DFT results

Within PBEsol, TiO2 anatase ((001) film clamped to the lattice of SrRuO3, space group P41212, the ideal anatase cell's axes a ≤ b) (remark: not checked against measurements) is found to have a unit cell parameter a of 3.900 Å, a lattice constant b of 3.900 Å, a lattice constant c of 9.118 Å and a cell volume divided by the number of formula units of 34.67 Å³.
Within LAK on r2SCAN geometries, an O atom (bonded to 3 Ga; 3.67 Å from the defect) at an O vacancy holding one H (charge +1; as H on metal; the missing O was bonded to 3 Ga; nearest metals Ga at 1.9 Å, Ga at 2.2 Å, Ga at 2.3 Å, Ga at 3.3 Å and Ga at 3.7 Å) in amorphous Ga2O3 (remark: such values missed their lab check; a learned potential made the glass) is found to have a ¹⁷O quadrupole coupling C_Q (eQV_zz/h) of 5.17 MHz.
the gas-phase reaction BiMe2(CF3) → BiMe2 + CF3 was studied in PBE0-D3(BJ) (remark: not checked against measurements), where its bond dissociation enthalpy (BDE) at 298 K equals 211.9 kJ mol⁻¹ and its molar reaction entropy Δ_rS_m at 298 K and 1 bar equals 171 J/(mol K).
Within PBEsol on r2SCAN geometries, Ag substituting for Nb at the unstable stacking fault for 1/2[1-11] slip on (110) in Nb [Im-3m] (remark: not checked against measurements) is found to have a segregation energy at the site closest to the fault plane (negative = bound) of 0.107 eV and a minimum segregation energy among sites near the fault, negative if attractive of 0.080 eV.
atomic C adsorbed on N-terminated ε-TaN(10-11) was studied in rev-vdW-DF2, where its shortest C-Ta distance (adsorbate C, surface Ta) equals 2.08 Å.
A C atom (in C8H13Pt; bonded to 3 H and Pt; one of 2 alike) of the adsorbed product of the step Pt(MeCp)Me3 → Pt(MeCp)Me2* + Me* on O(2×2)/Ru(0001) surface with hcp-site O at 1/4 ML coverage (coverage 0.99 per nm²) was studied in r2SCAN ΔSCF on r2SCAN+rVV10 geometries (remark: its lab check passed, but had no case like this; the product may have lower forms), where its C 1s core-level binding energy relative to EF (calibrated against one experimental peak) equals 283.65 eV.
Within transition-state theory on ωB97M-V//r2SCAN+rVV10, GeCl4 adsorbed on SiO2 (amorphous, dried, strained exposed Si, 1.4 free OH/nm²) (1.45 nm² cell) (remark: not checked against measurements; one patch of a glass that a learned potential made; the slab has a lower form) is found to have an Arrhenius parameter Ea of molecular desorption at 250 °C of 0.51 eV, a log10 of the first-order rate constant for molecular desorption in s⁻¹ at 150 °C of 9.8, a log10 of the first-order rate constant for molecular desorption in s⁻¹ at 250 °C of 11.0, a log10 of the first-order rate constant for molecular desorption in s⁻¹ at 350 °C of 11.8 and a log10 of the first-order rate constant for molecular desorption in s⁻¹ at 450 °C of 12.3.
Within optB88-vdW//rev-vdW-DF2, the Langmuir–Hinshelwood step SiN(CH3)2(a) + H(a) → HN(CH3)2(a) + Si(a) on the Si-terminated (011) face of IrSi (cell edges ordered b < a < c) (remark: the same calculation in rev-vdW-DF2 missed its lab check) is found to have an Ea relative to separately adsorbed reactants of 1.09 eV.
Within RPBE//rev-vdW-DF2, PF3 adsorbed on the Si-precovered (13.0 nm⁻²), Ni/Si-terminated (111) surface of NiSi (1.54 nm² cell) (remark: the same calculation in rev-vdW-DF2 missed its lab check on clean surfaces; the search may have missed a lower arrangement of the layer) is found to have an Ead (negative = bound) of 0.26 eV.
Within r2SCAN, a copper interstitial defect (Cu_i) in monoclinic HfO2 is found to have a Bader charge of the Cu atom in charge state +3 of 1.21 e, a Bader charge of the Cu atom in charge state +2 of 1.05 e, a Bader charge of the Cu atom in charge state +1 of 0.65 e and a Bader charge of the Cu atom in charge state -1 of -0.06 e.
wurtzite GaN with 16.7% Sr and 16.7% Ge on the cation sublattice (stress-free, one quasi-random Ga32Sr8Ge8N48 cell) was studied in r2SCAN+rVV10, where its average Born effective charge of Ga perpendicular to the c axis equals 2.72 e, its mean BEC of Ga along c equals 2.79 e, its average Born effective charge of Sr perpendicular to the c axis equals 2.32 e, its mean BEC of Sr along c equals 2.37 e, its average Born effective charge of Ge perpendicular to the c axis equals 3.14 e and its mean BEC of Ge along c equals 3.21 e.
Within DD-PBE0 + transition-state theory with r2SCAN prefactors, interstitial hydrogen in amorphous InGaZnO4 quenched at 270 K/ps (168-atom sample no. 8) (remark: a learned potential made the glass; the activation energy is too high, to judge by measurements; the highest saddle's energy is only estimated) is found to have a defect diffusivity at 100 °C in charge state +1, as log10(D in cm²/s) of -16.5, a defect diffusivity at 200 °C in charge state +1, as log10(D in cm²/s) of -13.3, a defect diffusivity at 300 °C in charge state +1, as log10(D in cm²/s) of -11.3 and a defect diffusivity at 400 °C in charge state +1, as log10(D in cm²/s) of -9.9.